Calculated properties

formula & space group & case & theory & remark & result \\
\hline
orthorhombic HfGe2 & Cmcm & (001)-plane biaxial strain: +1.5%, cell clamped out of plane & DFT (PBEsol) & - & lowest zone-center optical phonon frequency (negative if imaginary) 73.62 cm⁻¹ \\
tetragonal Ag2CuSbS4 & I-42m & - & PET-OMAD-S (machine-learned potential) & - & elastic tensor component C44 24.38 GPa; isotropic Poisson ratio (VRH) 0.381; polycrystalline P-wave velocity 4.133 km s⁻¹; transverse wave speed cT in a polycrystalline solid 1.812 km s⁻¹; Debye temperature from elastic constants 218.6 K \\
rhombohedral RbScTe2 & R-3m & - & DFT (PBEsol) & - & enthalpy of formation -1.2 eV atom⁻¹ \\
K2AcScSe4 & P2/m & - & r2SCAN meta-GGA & - & lowest zone-center optical phonon frequency (negative if imaginary) 61.79 cm⁻¹; average ε∞ 5.135; static refractive index n(0) averaged over directions 2.266 \\
hexagonal Ta2Al & P63/mmc & - & r2SCAN meta-GGA & - & density of states within about 0.2 eV of the Fermi energy 0.591 states/eV per atom \\
orthorhombic Al2Ga2SbAs3 & Pmm2 & under biaxial strain of -0.75% in the (001) plane & r2SCAN meta-GGA & - & average volume per atom 24 Å3/atom \\
trigonal AlB2P2Sb & P3m1 & - & revTPSS & - & calculated Eg^dir 0.615 eV \\
LuAl2N3 & Imm2 & - & SevenNet-0+D3(BJ) (machine-learned potential) & - & enthalpy of formation -1.5 eV atom⁻¹ \\
cubic Sr3InO & Pm-3m & - & DFT (PBEsol) & - & resistivity ρ at 300 K 100 μΩ·cm \\
hexagonal SrMg3Cu2 & P6/mmm & lattice parameters set to SrMg3Ag2 values & r2SCAN meta-GGA & - & density of states within about 0.2 eV of the Fermi energy 0.498 states/eV per atom; polarization-averaged intraband plasma energy 5.744 eV; intraband plasma energy for polarisation parallel to the basal plane 5.147 eV; c-axis unscreened plasma energy 6.783 eV; direction-averaged resistivity scaling figure of merit (ρ0λ) 12.73 10⁻¹⁶ Ω m²; resistivity–mean free path product in the basal plane 14.93 10⁻¹⁶ Ω m² \\
hexagonal TiWSe2Te2 & P-6m2 & - & HSE06 hybrid DFT & - & calculated E_gap 0.0 eV \\
tetragonal YRhAu2 & P4/mmm & - & PET-OMAD-S (machine-learned potential) & - & lowest zone-center optical phonon frequency (negative if imaginary) 100.1 cm⁻¹ \\
rhombohedral Ba4SrTe5 & R-3m & +3.6% uniaxial strain parallel to [0001] & DFT (PBEsol) & without LO-TO splitting & highest optical phonon frequency at Γ 145 cm⁻¹ \\
trigonal NaBaLaCl6 & P3 & lattice parameters set to NaBaLaBr6 values & WC & - & calculated Eg^dir 3.654 eV \\
orthorhombic Ti3CuB4 & Pmmm & - & DFT (PBEsol) & - & incompressibility 220 GPa \\
tetragonal InGa2P2As & I-4m2 & at p = 6 GPa & vdW-DF3-opt2 & - & calculated Eg^dir 0.892 eV \\